DFT results

[HSE] (001) IrO9P3 surface [P-1, #2], terminated by half a plane of Ir over O, from the bulk band edges: E_vac − E_VBM = 6.82 eV